compound & space group & experimental value & method & result \\
\hline
PbCdInF$_7$ & Cm & - & HSE06 & calculated smallest valence-to-conduction band separation at the same k-point 6.19 eV; volumetric mass density 5.84 g cm⁻³; E$_{compound}$ − E$_{competing}$ phases 40 meV per atom \\
AlBF6 & Fm-3m & - & PBE & magnetic moment per atom 0.00 Bohr magnetons per atom \\
HfRuSi & Ima2 & - & r2SCAN & V/N 15.5 Å³ per atom \\
cubic DyPt2In intermetallic & Fm-3m, no. 225 & - & PBE & enthalpy of formation -0.90 eV/atom \\
RbNbN$_2$ & R-3m & - & PBE & magnetic moment per atom 0.00 Bohr magnetons per atom \\
Co3H & P63/mmc & - & r2SCAN & magnetic moment per atom 1.26 Bohr magnetons per atom \\
Cs$_2$Ta$_4$O$_{11}$ & P3m1 & - & r2SCAN & enthalpy of formation -2.92 eV/atom \\
AgAuF$_6$ & R-3m & - & r2SCAN & enthalpy of formation -1.15 eV/atom \\
Sc$_3$CoNi$_2$Bi$_3$ & Imm2 & - & r2SCAN & enthalpy of formation -0.58 eV/atom \\
TbMgAl$_6$ & Fm-3m & - & r2SCAN & volumetric mass density 3.92 g cm⁻³; E$_{compound}$ − E$_{competing}$ phases 72 meV per atom; density of states at the Fermi level 0.31 per eV per atom \\
Na$_3$La$_3$Mo$_{20}$S$_{46}$ & P1 & - & r2SCAN+rVV10 & calculated bandgap 0.81 eV \\
ZrNH & Cmce & - & r2SCAN & V/N 13.2 Å³ per atom \\
Li$_5$Co$_3$As$_4$ & P-42m & - & r2SCAN & magnetic moment per atom 0.23 Bohr magnetons per atom \\
ZnGaBS$_4$ & I-4 & - & r2SCANh & calculated bandgap 3.71 eV \\
LaOBr & R-3m & LaOBr (PbFCl type, P4/nmm): density 6.11 g/cm³ (X-ray density from lattice constants, X-ray diffraction) & r2SCAN+rVV10 & volumetric mass density 5.35 g cm⁻³; E$_{compound}$ − E$_{competing}$ phases 125 meV per atom; atomisation energy per atom 6.06 eV/atom \\
Mn2CoH5 & I4mm & - & PET-OMat, harmonic (on a structure that the potential relaxed and DFT didn't) & frequency of the softest zone-centre optic mode with a machine-learning interatomic potential (negative when imaginary) -405 cm⁻¹; highest Γ-point phonon frequency without LO-TO splitting (machine-learning potential) 1610 cm⁻¹; lowest phonon frequency at cell-doubling wavevectors from a machine-learning potential (negative if imaginary) -442 cm⁻¹; MLIP minimum phonon frequency ω$_{min}$ (negative if imaginary, otherwise 0) -442 cm⁻¹; phonon ω$_{max}$ (MLIP) 1684 cm⁻¹ \\